Computed values

Ge₃₁B (I4̄3m, #217), NSP calculation; r²SCAN; energy of formation 0.03 eV/atom
Cs₂BaNb₂O₇ (C2/m, #12); r²SCAN; energy of formation -2.83 eV/atom
TlPSe₂S (Immm, #71); HSE; energy of formation -0.29 eV/atom
VAl5 (P6322); r²SCAN; energy of formation -0.17 eV/atom
Mn₅Co₄Al₉ (C2/m, #12); r²SCAN; energy of formation -0.39 eV/atom
Co3Sn2Si (P1); r²SCAN; energy of formation 0.11 eV/atom
trimanganese tetraoxide (Mn₃O₄) (I4₁/amd, #141); HSE; energy of formation -1.97 eV/atom; vs experiment: formation enthalpy = -1387 kJ/mol (298 K)
AgCu₈B₈C₃₁N₃₂ (Cm, #8); r²SCAN; energy of formation 0.27 eV/atom
Al₃AsTe₃ (Cm, #8); r²SCAN+rVV10; energy of formation -0.53 eV/atom
lithium zinc germanate (Li₂ZnGeO₄) (Pc, #7); HSE; energy of formation -1.95 eV/atom
TiWB2 (Amm2); r²SCAN; energy of formation -0.83 eV/atom
K₂NaAu₄ (R3̄m, #166); r²SCAN+rVV10; energy of formation -0.19 eV/atom
Zr₃InC (Pm3̄m, #221); r²SCAN; energy of formation -0.65 eV/atom
barium digermanide (BaGe₂) (Pnma, #62); r²SCAN; energy of formation -0.63 eV/atom
Zn17CrW18N36 (C2/m); r²SCAN; energy of formation -0.42 eV/atom
LiCu₃S₃ (R3m, #160); r²SCAN; energy of formation -0.46 eV/atom
CrFe₃As₄ (Pm, #6); r²SCAN; energy of formation -0.13 eV/atom
Ba₁₇HgCr₁₂S₃₆ (P1, #1); HSE; energy of formation -1.65 eV/atom
ThZn₂ (P6/mmm, #191); r²SCAN+rVV10; energy of formation -0.29 eV/atom
KC₃O₄N₃ (C2/m, #12); r²SCAN+rVV10; energy of formation -0.35 eV/atom
GaSiTe (R-3m); HSE06+D3; energy of formation -0.24 eV/atom
Rb2Sn2Te3 (C2/c); r²SCAN+rVV10; energy of formation -0.70 eV/atom
LiPd2Tl (I4/mmm); r²SCAN; energy of formation -0.41 eV/atom
Y₂Si₃O₃N₄ (P2₁, #4); r²SCAN; energy of formation -2.36 eV/atom